Calculated properties

We ran WC on a (100) surface slab of MgHfZn (about 8 Å thick, with In for the outermost Mg) and found that its electron work function is 3.6 eV.